Computed values

Q: What does HSE give for Pb replacing In in NaCl-type InTe (1 in 16)?
A: The density of states within about 0.4 eV of the Fermi energy is 0.396 states/eV per atom.

Q: What does r2SCAN+SOC give for D022 Al3V?
A: The density of states within about 0.4 eV of the Fermi energy is 0.250 states/eV per atom.

Task: estimate the r2SCAN+SOC result for PtMgBa2O6 (space group Fm-3m).
Answer: density of states within about 0.4 eV of the Fermi energy 0.552 states/eV per atom

Task: estimate the r2SCAN-L result for a neutral O interstitial in Bi3Pd12Zr (space group P4/mmm) (32-atom cell).
Answer: density of states within about 0.4 eV of the Fermi energy 0.501 states/eV per atom

Q: What does r2SCAN+SOC give for a neutral Ar interstitial in NbZnF6 (space group P312) (24-atom cell)?
A: The density of states within about 0.4 eV of the Fermi energy is 0.543 states/eV per atom.

Q: What does GGA-PBEsol give for Al2Ru8TaZr5 (space group P2/m)?
A: The density of states within about 0.4 eV of the Fermi energy is 0.274 states/eV per atom and the ω_max(Γ) of the simulation cell is 321.2 cm-1.

Q: What does HSE give for P replacing C (site 3 of 3) in Mo5Ta3C4N4 (space group Cm) (1 in 8)?
A: The density of states within about 0.4 eV of the Fermi energy is 0.260 states/eV per atom.

Q: What does HISS give for a neutral N interstitial in Zr5HfC5 (space group P-1) (33-atom cell)?
A: The density of states within about 0.4 eV of the Fermi energy is 0.181 states/eV per atom.

Task: estimate the r²SCAN result for Hf replacing Y (next to 2 C and 1 N) in Y8C3N (space group R-3m) (12.5% Hf).
Answer: density of states within about 0.4 eV of the Fermi energy 0.716 states/eV per atom

Task: estimate the r²SCAN result for Cu replacing Ni in AlNi (space group I41/amd) (1 in 18).
Answer: density of states within about 0.4 eV of the Fermi energy 0.245 states/eV per atom

Task: estimate the revTPSS result for Ag5Pb2O6 (space group P-31m).
Answer: density of states within about 0.4 eV of the Fermi energy 0.108 states/eV per atom

Task: estimate the HSE result for ZnFe2Hf2 (space group P4/mbm).
Answer: density of states within about 0.4 eV of the Fermi energy 0.585 states/eV per atom, spin polarization P close to the Fermi level 10.62 % and maximum spin magnetic moment on a single atom 2.686 μ_B